HSE06 on r2SCAN geometries predicts that an O atom (bonded to 2 In and 1 Ga; 3.07 Å from the defect) at interstitial H (charge -1; as a hydroxyl; nearest metals In at 2.6 Å, In at 2.7 Å, In at 3.0 Å, In at 3.0 Å and In at 3.1 Å) in amorphous InGaZnO_x (In/Ga/Zn molar ratio 3/1/2) (remark: such values missed their lab check; a learned potential made the glass; the structure isn't a minimum in HSE06; it may ionize in a larger cell; metals trap two of the electrons, and in HSE06 such forms are almost never as stable as charge +1; includes a lasting rearrangement of the glass) has a ¹⁷O C_Q of 6.13 MHz. r2SCAN+rVV10 gives the etch step *Mg + *OH + HF(g) → *Mg-F + H2O(g) (HF turning OH into H2O; once the site has reacted with 1 HF) on MgO(100) (clean surface) (computational cell spanning 1.41 nm² in the surface plane) a d(Mg–F) of the new bond in the product of 2.04 angstrom. HISS predicts that vacant O site in amorphous In–Ga oxide (In:Ga = 1:2) (E$_F$ − E$_{CBM}$ = 0, Δμ = 0 with respect to ½O$_2$) (remark: a learned potential made the glass; not checked against measurements) has a standard deviation over samples of the formation energy at the most stable site, charge +2 of 0.36 eV and a standard deviation over samples of the formation energy at the most stable site, charge 0 of 0.22 eV. RPBE//r2SCAN+rVV10 gives the etch step *AlF + HF(g) → *AlF-F + H (on 1 N) (HF splitting its H-F bond) on AlN(0001), with three F for every four top Al atoms (at a site with one N that starts bonded to Al at 1.91, Al at 1.91, Al at 1.91 and Al at 1.91 Å, 1.00 nm² cell) (remark: not checked against measurements; a higher saddle may lie on the way; the polar slab has an unscreened field; the saddle covers only a later part of the step) an E$_{act}$ (adsorbed reactants → TS) of 1.34 eV and an E(TS) − E(separated reactants) of 0.50 eV. PBEsol ΔSCF on r2SCAN+rVV10 geometries gives an S atom (bonded to 2 Ni and 2 Al of the surface) of adsorbed atomic S on bare NiAl(110) (coverage 1.08 per nm²) (remark: its lab check passed, but had no case like this) a S 2p3/2 core-electron binding energy (CEBE) from E$_F$ on a scale anchored to one measured line of 161.63 eV. HSE06 predicts that a substitutional Ca impurity at the Ga site (CaGa) in wurtzite GaN (ground-state configuration in each charge state) (remark: not checked against measurements) has a defect level E(+1/0) − E$_v$, hydrostatic strain with ΔV/V₀ = -1.5% of 0.033 eV, a defect level E(+1/0) − E$_v$, hydrostatic strain with ΔV/V₀ = +1.5% of 0.062 eV and an ε(+1/0) − E$_{VBM}$ for the lowest-energy orientation under [100] uniaxial stress at +1% strain of 0.025 eV. RPBE//r2SCAN+rVV10 predicts that an inhibitor layer of bis(dimethylamino)dimethylsilane (bound by SiMe2(NMe2)2 → SiC6H17N2* + ½ H2) on bare Ru(0001) (1.57 nm² cell) (remark: r2SCAN+rVV10 missed its lab check on layers' densities and losses) has a reaction energy per newly adsorbed molecule as the surface density rises from 0 to 0.6 molecules/nm² of 0.79 eV, a reaction energy per newly adsorbed molecule as the surface density rises from 0.6 to 1.3 molecules/nm² of 1.80 eV, a reaction energy per newly adsorbed molecule as the surface density rises from 1.3 to 1.9 molecules/nm² of 1.59 eV and a reaction energy per newly adsorbed molecule as the surface density rises from 1.9 to 2.5 molecules/nm² of 3.45 eV. ωB97X-D3(BJ) predicts that the homogeneous gas reaction of PtCl2(CO) with N2O yielding PtOCl2(CO) and N2 by transfer of an oxygen atom has a Hirshfeld atomic charge on platinum in reactant 1 of 0.41 e, a length of the reacting N–O bond in the second reactant of 1.18 angstrom, a Mayer bond order of the reacting N-O bond in the second reactant of 1.74 and a Hirshfeld partial charge on N at the reaction site of the second reactant of 0.22 e.